At the TPSS level, cadmium beryllium mercury selenide (CdBe₂HgSe₄) (I4̄2m, #121) (remark: doubtful: it includes the strain energy of another functional's geometry) shows a ΔHf of -0.54 eV/atom. At the PET-OMat-S (machine-learned potential) level, IrPd₃Ge₂Si₂ (P4mm, #99) shows a C44 of 71.53 GPa and a Poisson's ratio (Voigt–Reuss–Hill average) of 0.380. According to mBEEF, pyrite-type PbO₂ (Pa3̄, #205) (-0.5% biaxial strain in the (001) plane) has a strain-induced change in total energy of 0.523 meV per atom and an average in-plane normal stress (+ tensile, − compressive) of -0.964 GPa. At the HSE06 level, Gd2S3-type Y₂O₃ (-3% uniaxial strain along [010]) shows a longest center-to-vertex distance in the O coordination polyhedron of 2.758 Å and an average strain perpendicular to the loading direction of 0.791 %. According to r²SCAN, ZnSb2O6 (C2/m) (on the lattice of ZnV2O6) has an avg. NN distance rNN of 1.890 Å and an average distance from the Sb site to its 4 nearest neighbors of 1.883 Å. According to DD-r²SCANH, AuS₂Cl (C222₁, #20) (+0.5% uniaxial strain along [100]) has a photon energy at which the absorption coefficient reaches 10 μm⁻¹ of 2.268 eV, a spectral reflectance at 589 nm of 33.07 %, a n at 589 nm of 3.703, an extinction coefficient κ (λ = 589 nm) of 0.111, a n at 193 nm of 2.215 and an extinction coefficient κ (λ = 193 nm) of 0.971. According to r²SCAN, intermetallic Ni₂AuBi (F4̄3m, #216) has a mean atomic volume of 16.5 A^3/atom. At the r²SCAN level, YAuOS (Cmme, #67) (+1% biaxial strain in the (001) plane) shows a strain-induced change in total energy of 1.648 meV per atom and an average in-plane normal stress (+ tensile, − compressive) of 1.570 GPa. At the r²SCAN level, Sc₂NbSbO₈ (Cmmm, #65) shows a ΔHf of -2.96 eV/atom. At the PBEsol level, titanium tungsten germanide (TiW₂Ge₂) (P4/mbm, #127) shows a mean atomic volume of 15.3 A^3/atom. At the r²SCAN level, MgNiGe2 (Cmcm) shows a mean density of states in a window of roughly ±0.2 eV centred on EF of 0.304 states/eV per atom. According to HSE06, alpha-cristobalite GeO₂ (+2% uniaxial strain along [100]) has a theoretical direct band gap of 5.524 eV, a strain-induced change in total energy of 0.698 meV per atom and a stress along the uniaxial loading direction (positive for tension) of 1.009 GPa. In experiments on unstrained GeO2 (rutile, P42/mnm), the band gap is 4.68 eV. At the optPBE-vdW level, PdV7Ge4 (P-3m1) shows a mean density of states in a window of roughly ±0.4 eV centred on EF of 0.977 states/eV per atom. According to r²SCAN, Na₂Ta₂Se₃S (P3m1, #156) (-1% biaxial strain in the (0001) plane) has a CBM effective mass of 0.49 mₑ. At the TASK level, In₄Al₂NAs₅ (P3m1, #156) (at 3 GPa) (remark: doubtful: so small a gap may close between the k-points) shows a median optical transition energy E_med of 5.008 eV. According to rVV10, C₁₆H₂₂Br₆F₂N₂Pb (P1̄, #2) (remark: without LO-TO splitting) has an ω_max(Γ) of 3178 1/cm. According to optB88-vdW, yttrium germanide (YGe) (P6₃/mmc, #194) (started as NiAs type) has a theoretical band gap Eg of 0.00 eV. As measured, YGe (Cmcm) has a band gap of 0 eV (metallic, no gap). At the LDA level, ScCo5 (P6/mmm) shows a mean density of states in a window of roughly ±0.2 eV centred on EF of 1.712 states/eV per atom, a spin polarisation of the electronic states near the Fermi level of -59.80 % and a largest single-site spin moment (m_max) of 1.339 μB. According to PBEsol, V4TiC5 (R-3m) (+2% biaxial strain in the (0001) plane) has a theoretical band gap Eg of 0.00 eV. According to HSE06, Sr₄As₂ClBr (P1̄, #2) has a density ρ of 4.012 g/cm3, an avg. NN distance rNN of 3.083 Å, a lattice parameter a of 8.895 Å, a cell parameter along the b axis of 8.944 Å and a lattice parameter c of 8.968 Å. According to HSE06, sodium lithium silver carbide (Na₂LiAg₃C₆) (R32, #155) has a ΔHf of 0.38 eV/atom. According to HSE06, VRuCoAl (P4mm) has a theoretical band gap Eg of 0.00 eV. At the PBEsol level, In₄AlPAs₄ (Cm, #8) (+2% biaxial strain in the (001) plane) (remark: doubtful: the gap is so narrow that the bands may be crossed or inverted) shows a theoretical direct band gap of 0.060 eV. According to MACE-MPA-0 (machine-learned potential), Cu2CdSnTe4 (I-42m) has a mean atomic volume of 31.2 A^3/atom. According to HSEsol, chromium vanadium phosphide (CrV₃P₄) (Pm, #6) (-2% biaxial strain in the (001) plane) has a theoretical band gap Eg of 0.00 eV. At the r²SCAN level, beryllium selenide (BeSe₂) (Pnnm, #58) (at 6 GPa) shows a theoretical band gap Eg of 0.33 eV. At the HSE06 level, In₈As₃Sb₅ (C222, #21) shows a theoretical band gap Eg of 0.00 eV. At the PBEsol level, NdZnAl (P-62m) shows a mean atomic volume of 20.7 A^3/atom. At the PBEsol level, rubidium silver carbide (RbAgC₂) (P4₂/mmc, #131) shows a C33 of 12.56 GPa, a C44 of 2.16 GPa, a median optical transition energy E_med of 5.387 eV and a Poisson's ratio (Voigt–Reuss–Hill average) of 0.298. At the r²SCAN level, intermetallic Ru₃Sn₄ (R3̄m, #166) shows a compression modulus of 152 GPa. At the PET-OMAD-S (machine-learned potential) level, Rh3Pt5 (I-4m2) (remark: without LO-TO splitting) shows an ω_max(Γ) of 218 1/cm. According to PBEsol+SOC, barium palladium oxide (BaPd₄O₈) (R3̄m, #166) (on the lattice of BaNi4O8) (remark: doubtful: the cells may differ in a second way, such as a distortion that only some of them made, so their differences needn't come from the stated change) has a mean density of states in a window of roughly ±0.4 eV centred on EF of 0.650 states/eV per atom.